SrCo6O11 [P63/mmc]; r2SCAN+U shifted to the HSE06 gap; computed absorption onset energy minus bandgap: 0.08 eV; threshold energy for direct absorption of 10 per micrometer: 1.86 eV; α_dir(589 nm): 26 per μm; theoretical maximum power conversion efficiency of a 0.5 μm thick solar cell from direct absorption: 30.7 %
tetragonal Ti2MoAu intermetallic [P4/mmm]; r²SCAN; Mo NQCC (absolute value): 5.03 MHz; position of the highest-frequency peak in the molybdenum NQR spectrum: 1.51 MHz
orthorhombic Y6CuZn5 intermetallic [Immm]; r²SCAN; Y 4d electron count per atom (filled states): 2.5; barycentre of the filled part of the Y 4d band referenced to the Fermi energy: -1.80 eV; Cu 3d electron count per atom (filled states): 9.7; barycentre of the filled part of the Cu 3d band referenced to the Fermi energy: -3.08 eV; Zn 3d electron count per atom (filled states): 9.9; barycentre of the filled part of the Zn 3d band referenced to the Fermi energy: -7.23 eV
monoclinic rubidium lithium vanadium chloride (Rb2LiVCl6) [C2/m]; r2SCAN+U; onset of opposite-spin states below the top of the valence band: 0.81 eV; absolute difference between majority- and minority-spin CBM energies: 1.20 eV
monoclinic SbPF6 [Pm]; HSE06; computed band gap: 6.16 eV
orthorhombic Ti2Pd6Cu intermetallic [Fmmm]; r²SCAN; ε_1 at 633 nm: 4.8; Im(ε) at 633 nm: 26
monoclinic sodium aluminum chromium oxide (Na2AlCrO4) [P2/m]; r2SCAN+U; Al 3p electron count per atom (filled states): 0.7; Al 3p-band center vs. VBM (occupied states): -4.46 eV; Cr 3d electron count per atom (filled states): 4.1; Cr 3d-band center vs. VBM (occupied states): -2.00 eV; O 2p electron count per atom (filled states): 5.2; O 2p-band center vs. VBM (occupied states): -3.19 eV
rhombohedral Au2SiBi [R-3m]; r²SCAN; interband ε_2 at 3 eV: 11; interband ε_2 at 5 eV: 3.5